hexagonal TaN (space group P-6m2), substrate-free layer, 0.72 nm thick, parallel to the (0001) plane, 5 atomic planes, Ta termination on each side, ordered F adsorption on the top surface at 6.7 atoms nm⁻², [11-20] transport at 300 K
functional: PBEsol on rescaled r2SCAN geometries
remark: not checked against measurements; functionals differ widely on its moments
ballistic-limit G/W: 4.58 G₀/nm
conductance per unit cross-section in the ballistic limit: 0.494 ×10¹⁵ S/m²
ballistic G/A as a fraction of the bulk value: 10.6
conductivity relative to bulk at the same constant relaxation time: 9.39
ballistic conductance relative to the clean film along the same crystal direction: 0.556

orthorhombic ZrSi2 (space group Cmcm), vanadium-for-Si substitution, most favorable crystallographically distinct site
functional: PBEsol on r2SCAN geometries
remark: not checked against measurements
solution energy of V relative to bulk V and bulk Si: 1.40 eV

hexagonal SiC (space group P63mc), polytype 6H, shear plane (0001), shear direction [2-1-10], other σ_ij = 0
functional: HSE06 on r2SCAN geometries
remark: the same calculation in r2SCAN missed its lab check
estimated ideal shear strength (ISS) at the peak strain from r2SCAN: 34.3 GPa

hydroxyl-terminated monoclinic HfO2 (-111) (terminal OH: 2.3 nm⁻², bridging OH: 2.3 nm⁻², H2O: 2.3 nm⁻²), Sn atom (in C8H25N4Sn; bonded to 4 N, and to 2 O of the surface) of reacted Sn(NMe2)4 (turned into C8H25N4Sn (with H from the slab, on Hf and O)), adsorbate coverage of 0.76 per nm²
functional: PBEsol ΔSCF on r2SCAN+rVV10 geometries
remark: not checked against measurements; other products may be lower
Sn 3d5/2 core-level shift vs. Sn bonded to 4 N in gas-phase tetrakis(dimethylamido)tin: -0.33 eV

amorphous In-Ga oxide (In:Ga = 1:5), Ga atom (bonded to 4 O; to 5 O without the defect; 3.88 Å from the defect) at an O vacancy (charge 0; the missing O was bonded to 1 In and 2 Ga; nearest metals Ga at 1.3 Å, Ga at 1.4 Å, In at 2.6 Å, Ga at 3.3 Å and In at 3.7 Å)
functional: LAK on r2SCAN geometries
remark: such values missed their lab check; a learned potential made the glass; the sign means little, as η is near 1
gallium-71 quadrupolar coupling C_Q: -14.9 MHz

solute Zn at the Σ11 (332) [1-10] symmetric tilt boundary of a bcc Mo bicrystal, occupying Mo lattice sites, 4.3 solutes per nm²
functional: r2SCAN meta-GGA
minimum Zn-Mo internuclear distance: 2.52 angstrom
Q_Bader of solute Zn: -0.35 e
normal expansion relative to the clean grain boundary: -0.13 angstrom

β-Ga2O3 (space group C2/m), Ca–Li complex (Ca_Ga–Li_i), charge +1, spin 1/2, on the Ga site with 6 O at a mean 2.00 Å, about C1 symmetry, nucleus: O with 3 Ga at 1.86 to 1.95 Å, 2.77 Å from the atom with the most spin
functional: DD-PBE0 on HSE06 geometries
isotropic hyperfine interaction with the oxygen-17 nucleus: -7.58 MHz
uniaxial hyperfine constant b of the oxygen-17 nucleus (A∥ = a + 2b): -6.69 MHz
electric quadrupole interaction constant eQV_zz/h of O-17: 6.79 MHz
Voronoi atomic spin population ρ: 0.035 electrons

monoclinic ordered Sc0.125Al0.875N (space group Cm), K-for-Al substitution, ordered compound, not a random alloy, Wyckoff site 2a, 4 × N at d_avg = 1.91 Å
functional: DD-RSH-CAM
remark: a lower state may be missing
photoluminescence linewidth at 300 K for recombination of a conduction-band electron with the defect in charge state -1: 0.64 eV

hexagonal Ti2AlC (space group P63/mmc), N bound to the C vacancy, N coordinated by 6 Ti
functional: RPBE on rescaled r2SCAN geometries
remark: not checked against measurements
vacancy trapping energy of interstitial nitrogen neglecting zero-point energy (positive when trapping is favorable): 3.71 eV
N–vacancy binding energy (relative to interstitial N, positive for attraction, with r2SCAN ZPE correction): 3.71 eV

outward migration of chlorine at Rh(110), 1.6 chlorine atoms per square nanometre, from its most stable site 2.15 to 4.3 Å down to its most stable site on the surface
functional: BEEF-vdW + harmonic transition-state theory on rescaled rev-vdW-DF2 geometries and vibrations
remark: not checked against measurements; metastable, as a structure with a displaced host atom lies over 1 eV lower; a lower route may have been missed
log₁₀(k/s⁻¹) at 200 °C: 10.8
log₁₀(k/s⁻¹) at 300 °C: 11.2
log₁₀(k/s⁻¹) at 400 °C: 11.5

clean Ge(100)-p(2×2) surface with asymmetric dimers, N atom (in C2H6N; bonded to 2 C, and to Ge of the surface) of the adsorbed product of the step Hf(NMe2)3* → Hf(NMe2)2* + NMe2* (earlier: Hf(NMe2)4 dissociates at its bond to NMe2), adsorbate coverage of 0.78 per nm²
functional: r2SCAN+rVV10
remark: the product may have lower forms
d(N–C): 1.45 angstrom
N–Ge bond length to the surface: 1.88 angstrom
height z (z = 0 at the top heavy atom of the adsorbate-free surface): 1.3 angstrom

C diffusion along the coincidence interface of Ir(111) with TiN(001), 16:11 supercell match, relative rotation 4.3°, with the strain (3.6% and 0.3%) applied to TiN
functional: DFT (PBEsol)
remark: the same calculation in r2SCAN missed its lab check; an idealized interface
total activation energy for diffusion along [-101]: 2.38 eV
total activation energy for diffusion along [1-21]: 2.38 eV
change in diffusion activation energy from bulk to boundary (direction of lowest activation energy): 0.65 eV
activation energy in the easiest direction minus the bulk value, plus the segregation energy: -1.94 eV

rs-AlN with 12.5 cation% Mg and 12.5 cation% Zr, stress-free, Al36Mg6Zr6N48 SQS supercell, one configuration
functional: HSE06 on r2SCAN+rVV10 geometries
remark: not checked against measurements
valence band top measured from that of the wurtzite phase, using anion alignment: 0.07 eV
CBO with respect to the wurtzite phase (anion-aligned, positive if higher than in wurtzite): -0.63 eV

orthorhombic Mo2C (space group Pbcn), Ir-for-Mo substitution
functional: optB86b-vdW on r2SCAN geometries
remark: not checked against measurements
solution energy of Ir relative to bulk Ir and bulk Mo: 1.22 eV

anatase TiO2 with 4 Ti replaced by V and 1 Ti vacancy per 12 f.u., stress-free P1 cell, most stable atomic arrangement found, axes from the ideal anatase lattice (a ≤ b), evaluated for a single domain at 0 K with strain clamped
functional: DFT (PBEsol)
remark: the same calculation in r2SCAN+rVV10 missed its lab check; the cell is polar, so this may be a frozen ferroelectric's response
average static permittivity ⟨ε_s⟩: 51.8
total (electronic + ionic) dielectric constant along a: 77.8
b-axis static k value: 49.5
zero-frequency relative permittivity for E ∥ c: 28.2

V_O–N complex near the o-HfO2(100)/a-SiO2 interface, 0.7 Å deep in the o-phase HfO2, relative to interface 1
functional: HSE06 hybrid DFT
remark: one site in one model; a lower state of another sort isn't counted; the defect moves or rebonds away from this site; includes a wider rearrangement of the stack; its depth differs with its charge; not checked against measurements
binding energy (positive if bound) relative to a free N atom (Fermi level at the VBM of orthorhombic HfO2): 7.86 eV